DFT results

| Crystal | Symmetry | Functional | Result |
|---|---|---|---|
| Cd<sub>3</sub>ZnHgSeTe<sub>4</sub> | C222, No. 21 | Stillinger-Weber (force field) | transverse sound velocity v<sub>t</sub> of the polycrystalline aggregate 1.803 km s⁻¹; θ<sub>D</sub> from the mean sound velocity 190.2 K |
| Mg<sub>3</sub>Cd<sub>3</sub>TeS<sub>5</sub> | P31m, No. 157 | PET-MAD-S 1.6+D3(BJ) (machine-learned potential) | cell volume per atom 25.0 Å^3/atom |